First-principles data

| formula | space group | case | theory | remark | result |
|---|---|---|---|---|---|
| AgMgAsO4 | I-4 | Si_As | HSE | further charges may be stable | (0/-) thermodynamic transition level above the valence band edge 1.21 eV; (0/-) thermodynamic transition level below the conduction band edge 2.31 eV |
| L12 Ni3Ge | Pm-3m | single phosphorus impurity atom | r²SCAN | it replaces Ge; with a chemical potential of -0.98 eV for the replaced atom | solution energy E_sol (elemental solute reference) -1.03 eV |